Crystal  Symmetry  System  Functional  Remark  Relative energy vs. P3m1 ordering [meV atom⁻¹]
Mo2SSe3  P-3m1  P-3m1 order with 20% unlike pairs  DFT-HSE06  doubtful: it includes the strain energy of another functional's geometry  0.938
InAlN2  Cm  Cm order with 54% unlike pairs  DFT-PBE  doubtful: it includes the strain energy of another functional's geometry  -33.91
trigonal hafnium tungsten vanadium carbide HfWVC₃  P-3m1  ordering with P-3m1 symmetry, 0% of pairs unlike  PET-OMat-S (machine-learned potential)  -  32.37
trigonal Sn₂SSe₃  P-3m1  ordering with P-3m1 symmetry, 25% of pairs unlike  DFT-r2SCAN  doubtful: it includes the strain energy of another functional's geometry  0.193